Simulation summary

1. MnZnFe4O8 (F-43m), neutral Mn-on-Fe antisite, 28-atom cell, from the pure elements: HSE06 (remark: doubtful: it includes the strain energy of another functional's geometry) formation enthalpy -0.8 eV
2. Ag5PdAl9 (R3): PET-MAD-S 1.6 (machine-learned potential) arithmetic mean of the Voigt and Reuss shear moduli 37.49 GPa, isotropic Young's modulus in the Voigt–Reuss–Hill (VRH) scheme 99.27 GPa, highest Γ-point phonon frequency of the simulation cell 323.9 cm-1, Ag₂Al₃–Pd₂Al₃ mixing energy (P-3m1 endmembers as reference) -9.047 meV per atom, Poisson's ratio (Voigt–Reuss–Hill average) 0.324, polycrystalline longitudinal sound velocity 5.044 km/s
3. monoclinic CaGe₂O₅, Mg replacing Ge (6-fold site), 1 in 8: BEEF-vdW calculated energy of the lowest unoccupied state relative to the highest occupied state 0.476 eV
4. ordered Sc₀.₄In₀.₆N(11-20) (R3m, rhombohedral), 3.5 Å film: r2SCAN+D3(BJ)-ATM+SOC (remark: doubtful: it includes the strain energy of another functional's geometry) specific surface energy 1.5 J/m^2
5. pyrite-type FeTe₂(001), 15.4 Å film: HISS (remark: doubtful: this k-mesh is coarse for a metal) electron affinity (EA) 4.4 eV
6. K5LiSb2 (R-3m), Cd substituting for Li, 1 in 4: LDA (remark: doubtful: it includes the strain energy of another functional's geometry) substitution energy 1.1 eV
7. CaRu₂BSnSi (P4mm, tetragonal): BEEF-vdW DOS within ~0.4 eV of EF 0.319 states/eV per atom
8. Ni₅GeS₂ (I4/mmm, tetragonal), neutral Ge-on-S antisite, 32-atom cell, from the pure elements: LDA (remark: doubtful: it includes the strain energy of another functional's geometry) formation enthalpy 1.4 eV
9. CeTeCl (P4/nmm): PBEsol+D3(BJ) largest single-site spin moment (m_max) 0.906 μB
10. PtS₂ (Fd-3m, cubic), neutral missing S atom, 24-atom cell: GFN1-xTB (tight binding) calculated largest gap near EF 0.505 eV, calculated energy of the lowest unoccupied state relative to the highest occupied state 0.505 eV [observed: undoped PtS2 (P-3m1): band gap 0.95 eV]
11. L12 Ni₃Sn (Pm-3m, cubic), W replacing Ni, 1 in 24: r²SCAN a-axis lattice constant 3.712 Å, mean distance between the dopant and its 12 nearest neighbours 2.652 Å, relative variation of the volume per atom 1.957 %
12. CrFe₃Sb₄(10-10) (P-3m1, trigonal), 10.2 Å film: HSE06 (remark: doubtful) vacuum work function 4.6 eV
13. Sc₇Ge₂Te₂ (Imm2, orthorhombic): r²SCAN DOS within ~0.4 eV of EF 0.884 states/eV per atom
14. Cs₂TlVSe₄(001) (I-42m, tetragonal), 11.5 Å film: LDA electron affinity (EA) 4.1 eV
15. In7P6As (P1): GGA-PBEsol calculated largest gap near EF 0.427 eV, calculated energy of the lowest unoccupied state relative to the highest occupied state 0.427 eV
16. TaNiGe (Pnma, orthorhombic): HSEsol calculated band gap 0.0 eV